DFT results

freestanding (101)-oriented Hf0.5Zr0.5O2 thin film 8 cation layers thick, cut from the ferroelectric orthorhombic Pca2_1 phase, polar axis c, Hf and Zr in alternate planes, at +3% biaxial strain, with 1 × (OH⁻ added on the positive face and H⁺ added on the negative face) per 39 Å² cell | one-shot HSE06 on r2SCAN+rVV10 orbitals and geometries (remark: this method missed its lab check; sensitive to the arrangement of H; the k-mesh can miss a band edge) | ionization energy from the bulk VBM at the positive polar surface 8.22 eV | ionization energy from the bulk VBM at the negative polar surface 6.56 eV
hydroxylated tetragonal SrTiO3(001), SrO-ended, with 3.3 OH that bridge two Sr and 3.3 lattice OH per nm², etch step HCl(g) → Cl (on 2 Sr) + H (on 1 OH) (HCl splitting its H-Cl bond, starting over Sr and O), 1.21 nm² supercell | r2SCAN+rVV10 (remark: not checked against measurements; the surface is metastable, as it has a lower form) | reaction energy referenced to the separated reactants -1.73 eV | ΔE of the same dissociation (separated reactants → most stable product found, not necessarily bonded as written) -2.18 eV
Cl/Si(100)-(2×1) at one Cl per dimer atom, SiH3Cl adsorbed, surface cell area 1.18 nm² | HSE06-D3(BJ)//r2SCAN+rVV10 (remark: not checked against measurements) | molecular ΔE_ads (negative for binding) -0.25 eV
reaction of [Ge(HO2)(OH)3(H2O)] with H2O2 in water to give [Ge(HO2)2(OH)2(H2O)] and H2O, ligand, in any protonation state: peroxide | r2SCAN-D4/SMD//B3LYP-D4 with no outer waters (remark: not checked against measurements, and ωB97M-V/SMD's mean absolute error on binding constants is 8.1 log units) | log K at 25 °C -1.9
RuAl intermetallic (Pm-3m, cubic), freestanding (100) thin film (t = 0.75 nm), thickness 5 atomic layers, two Al-terminated surfaces, plus an ordered top-side Cl adlayer, areal density 5.6 at./nm², T = 300 K, I ∥ [011] | r2SCAN meta-GGA (remark: not checked against measurements) | width-normalised ballistic conductance for a chemical potential shift of -0.2 eV 8.03 G₀/nm | width-normalised ballistic conductance for a chemical potential shift of -0.1 eV 7.29 G₀/nm | width-normalised ballistic conductance for a chemical potential shift of +0.1 eV 4.97 G₀/nm | width-normalised ballistic conductance for a chemical potential shift of +0.2 eV 5.21 G₀/nm
amorphous form of In2O3, H on metal at an O vacancy holding two H (charge 0) | LAK on r2SCAN geometries (remark: such values missed their lab check, which had only other elements; a learned potential made the glass; some sites aren't minima in HSE06; some sites include a lasting rearrangement of the glass) | magnitude of the ²H NQCC C_Q, 8-site average 0.055 MHz | ²H C_Q magnitude (min. of 8 sites) 0.047 MHz | ²H C_Q magnitude (max. of 8 sites) 0.071 MHz | site-to-site variation in the absolute ²H quadrupole coupling constant C_Q (1σ, 8 sites) 0.008 MHz
vanadium carbide VC (Fm-3m, cubic) | r2SCAN meta-GGA (remark: run without spin, though r2SCAN would give the crystal moments) | E_form -0.58 eV per atom; vs experiment: formation enthalpy = -0.5317 eV/atom (NaCl type)
hydrogenated amorphous silicon carbonitride (SiCN:H) with 39% H (modelled as Si36N22C28H54), reaction Si-CH3 + HCl → Si-Cl + CH4 of one molecule with one Si-CH3 bond, at one 1.87 Å bond picked as typical, with the attacked Si bonded to 4 C, and the leaving C to 3 H and 1 Si at angles of 111°, 111° and 112° to the bond, at the transition state | r2SCAN+rVV10 (remark: the glass is a bond-switching model; a higher saddle may lie on the way) | Bader charge on the attacked Si atom 2.74 e | Bader charge on the leaving C atom -0.64 e | atoms-in-molecules (AIM) net charge of the molecule's chlorine -0.70 e | q_Bader(transferred H) 0.30 e